DFT results

1. corundum-type gallium oxide(10-11) surface, 4.1 Å thick film: MACE-MPA-0 (machine-learned potential) surface energy 1.18 J/m²